## rhombohedral strontium chromium ruthenium oxide Sr2CrRuO6 (R-3)
r²SCAN results
magnetization M: 0.60 μ_B/atom